Crystal & Symmetry & System & Theory & Remark & Result \\
\hline
In$_2$Ga$_2$S$_3$Se$_3$ & C2, no. 5 & (100) facet, 14.3 Å thick film & mBEEF & - & calculated smallest direct gap 0.792 eV \\
SiGe & C2, no. 5 & (100) facet, H-terminated 12.3 Å slab & optB86b-vdW & - & ionization potential (IP) 4.9 eV \\
SrCa$_3$Pd$_4$ & P4/mmm, no. 123 & Ca$_\text{i}$[0] center, simulation box of 32 atoms & DFT (PBEsol) & - & density of states N(E) averaged over approximately E$_F$ ± 0.4 eV 0.356 states/eV per atom \\
orthorhombic perovskite lutetium cobaltite & - & (100) facet, 10.8 Å thick film & DFT (PBEsol) & - & electron affinity 4.9 eV \\
RhTeCl & - & Va$_\text{Rh}$[0] center in a sheet, simulation box of 36 atoms & hybrid DFT (HSE06) & doubtful & electron affinity 5.0 eV \\
Ti$_4$Ru$_3$Cu & Pmmm, no. 47 & - & rev-vdW-DF2 & - & density of states N(E) averaged over approximately E$_F$ ± 0.4 eV 0.610 states/eV per atom \\
In9GaSn2 & P4/mmm & neutral Sn vacancy, 24-atom cell, from the pure elements & SCAN+rVV10 & doubtful: it includes the strain energy of another functional's geometry & ΔE$_f$ 0.1 eV \\
Sn$_3$Ge$_5$ & Pmm2, no. 25 & Va$_\text{Ge}$[0] center (site 3 of 3), simulation box of 32 atoms & DFT (r2SCAN) & - & average outward relaxation of the first-neighbor shell around the defect -0.526 Å; largest host-atom relaxation distance 2.178 Å \\
MgBi2O6 & P42/mnm & (001) surface, 9.8 Å film & PBEsol+D3(BJ) & - & surface energy σ 2.0 J m⁻² \\
scheelite strontium tungstate & I4$_1$/a, no. 88 & Se$_\text{W}$ center, 1 out of 4 & DFT (r2SCAN) & - & lattice parameter a 5.402 Å; length of lattice vector c 12.00 Å; doped-site bond distance d$_{avg}$, averaged over the 4 nearest neighbours 1.661 Å; relative change in volume per atom -1.042 % \\
alpha-cristobalite germanium dioxide & - & H$_\text{i}$[0] center, O-rich case, periodic cell with 24 atoms & DFT (LDA) & doubtful: it includes the strain energy of another functional's geometry & ΔE$_f$ 1.1 eV \\
zinc metasilicate & Pnc2, no. 30 & (010) facet, 14.4 Å thick film & HISS & - & calculated electronic band gap 5.8 eV \\
HfCu$_4$Zn & F$\bar{4}$3m, no. 216 & - & r2SCAN+SOC & - & density of states N(E) averaged over approximately E$_F$ ± 0.4 eV 0.264 states/eV per atom \\
Ba$_2$YS$_3$ & C2/m, no. 12 & - & hybrid DFT (HSE06) & doubtful: it includes the strain energy of another functional's geometry & E$_{form}$ -2.2 eV/atom \\
Sc$_5$Co$_4$Sn & P4/mmm, no. 123 & (110) facet, 8.7 Å thick film & DFT (PBEsol) & - & density of states N(E) averaged over approximately E$_F$ ± 0.2 eV 0.946 states/eV per atom; spin polarisation in the vicinity of the Fermi level -4.96 % \\
Ti$_6$RuCu$_5$ & Cm, no. 8 & H$_\text{i}$[0] center, simulation box of 36 atoms & DFT (r2SCAN) & - & largest host-atom relaxation distance 0.068 Å \\